Simulation summary

SOGGA run on Sc3AsS2 (space group P-3m1), silicon atom occupying an arsenic lattice site (SiAs), 1-in-4 replacement finished: substitution energy = 1.37 eV
r2SCAN meta-GGA run on Nb3Si2 (space group P4/mbm), Cr substituting for Nb (6-fold site), 1 in 18 finished: substitution energy = 1.55 eV
TM run on Cr3Ge (space group Pm-3n), platinum atom occupying a germanium lattice site (PtGe), 1-in-8 replacement finished: substitution energy = 0.98 eV
mBEEF run on La3ZnO6 (space group Cmc21), gallium atom occupying a zinc lattice site (GaZn), 1-in-4 replacement (remark: doubtful: it includes the strain energy of another functional's geometry) finished: substitution energy = -3.34 eV
HSE06+D3(BJ) run on Nb2W2S7Te (space group P3m1), Sc substituting for W (site 2 of 2), 1 in 6 (remark: doubtful: the cells may differ in a second way, such as a distortion that only some of them made, so their differences needn't come from the stated change) finished: substitution energy = -0.69 eV
r²SCAN+rVV10 run on orthorhombic Sb2S3, rhenium atom occupying an antimony lattice site (ReSb) (5-fold site), 1-in-16 replacement finished: substitution energy = 1.63 eV
DFT (PBEsol) run on Nb5Se4 (space group I4/m), W substituting for Nb (12-fold site), 1 in 15 finished: substitution energy = 1.16 eV
vdW-DF2 run on orthorhombic PtSi (space group Pnma), tin atom occupying a platinum lattice site (SnPt), 1-in-16 replacement (remark: doubtful: it includes the strain energy of another functional's geometry) finished: substitution energy = 3.36 eV
PET-OMAD-S (machine-learned potential) run on In3Te4 (space group R-3m), gold atom occupying an indium lattice site (AuIn) (site 2 of 2), 1-in-12 replacement (remark: doubtful: it includes the strain energy of another functional's geometry) finished: substitution energy = 1.01 eV
r²SCAN+SOC run on hexagonal Ga2S3 (space group P61), Te substituting for Ga (site 1 of 2), 1 in 12 (remark: doubtful: it includes the strain energy of another functional's geometry) finished: substitution energy = 3.38 eV
r2SCAN meta-GGA run on In4Al3P3As4 (space group Cm), silicon atom occupying an aluminum lattice site (SiAl) (site 2 of 3), 1-in-9 replacement (remark: doubtful) finished: substitution energy = 2.15 eV
SevenNet-0 (machine-learned potential) run on delta-WN (space group P-6m2), Re substituting for W, 1 in 18 finished: substitution energy = 0.99 eV
DFT (PBEsol) run on Cr2NiB2 (space group Immm), platinum atom occupying a nickel lattice site (PtNi), 1-in-7 replacement finished: substitution energy = 1.27 eV
SCAN+rVV10 run on Te4O9 (space group R-3), Au substituting for Te (6-fold site), 1 in 8 finished: substitution energy = 5.71 eV
MACE-MPA-0 (machine-learned potential) run on CuInS2 (space group R3m), Cl substituting for S (next to 1 Cu and 3 In), 1 in 14 finished: substitution energy = 0.57 eV
HSE06 hybrid DFT run on ZrPt5Sb (space group P4/mmm), hafnium atom occupying a zirconium lattice site (HfZr), 1-in-4 replacement finished: substitution energy = -0.11 eV
DFT-LDA run on WOCl4 (space group I4), Ta substituting for W, 1 in 5 (remark: doubtful: it includes the strain energy of another functional's geometry) finished: substitution energy = -0.63 eV
r2SCAN meta-GGA run on Ba2WO3F4 (space group Cc), selenium atom occupying an oxygen lattice site (SeO) (site 3 of 3), 1-in-12 replacement finished: substitution energy = 5.06 eV
r²SCAN+D3(BJ) run on Mo2S3Se (space group R3m), arsenic atom occupying a selenium lattice site (AsSe) (site 1 of 2), 1-in-6 replacement finished: substitution energy = 1.54 eV
rVV10 run on D03 Fe3Ge, nickel atom occupying an iron lattice site (NiFe) (next to 4 Fe and 4 Ge), 1-in-24 replacement (remark: doubtful: it includes the strain energy of another functional's geometry) finished: substitution energy = -0.17 eV
DFT (PBEsol) run on Sr3BSbO3 (space group P63/mmc), Sn substituting for Sb, 1 in 6 finished: substitution energy = 2.00 eV
SevenNet-0 (machine-learned potential) run on Al (space group I4/mmm), substitutional gold dopant (AuAl), 1-in-36 replacement finished: substitution energy = -0.65 eV
HSE06 hybrid DFT run on ZrSi2 (space group C2/c), tungsten atom occupying a zirconium lattice site (WZr), 1-in-10 replacement finished: substitution energy = 3.01 eV
r²SCAN-L run on TiRh7 (space group Fm-3m), zirconium atom occupying a titanium lattice site (ZrTi), 1-in-4 replacement (remark: doubtful: it includes the strain energy of another functional's geometry) finished: substitution energy = -0.16 eV
PET-OMat-S (machine-learned potential) run on VCo3 (space group Pm-3m), nickel atom occupying a cobalt lattice site (Ni_Co), 1-in-24 replacement finished: substitution energy = -0.07 eV
DFT (PBEsol) run on WPO5 (space group C2/c), sulfur atom occupying an oxygen lattice site (SO) (site 1 of 3), 1-in-20 replacement finished: substitution energy = 3.11 eV
BEEF-vdW run on TiRh2Ni (space group P4/mmm), copper atom occupying a nickel lattice site (CuNi), 1-in-8 replacement finished: substitution energy = 0.27 eV
MACE-MPA-0 (machine-learned potential) run on NbFeB4 (space group P6/mmm), chromium atom occupying an iron lattice site (CrFe), 1-in-4 replacement (remark: doubtful: it relaxed to a cell whose proportions differ from the given one's by over 8%) finished: substitution energy = -0.69 eV
HSE06+D3(BJ) run on Zr2Sn3S10 (space group P-3m1), indium atom occupying a tin lattice site (InSn) (site 2 of 2), 1-in-9 replacement (remark: doubtful: it includes the strain energy of another functional's geometry) finished: substitution energy = 1.22 eV
OFR2 run on SrAgCuSi2 (space group I-4m2), lead atom occupying a silicon lattice site (PbSi), 1-in-10 replacement (remark: doubtful: it includes the strain energy of another functional's geometry) finished: substitution energy = 0.52 eV
PET-MAD-S 1.6 (machine-learned potential) run on Co4GaSe8 (space group I-4m2), sulfur atom occupying a selenium lattice site (SSe) (4-fold site), 1-in-16 replacement finished: substitution energy = -0.31 eV
DFT-LDA run on W3MoSSe7 (space group Pm), bismuth atom occupying a selenium lattice site (BiSe) (site 6 of 7), 1-in-14 replacement (remark: doubtful: it includes the strain energy of another functional's geometry) finished: substitution energy = 2.22 eV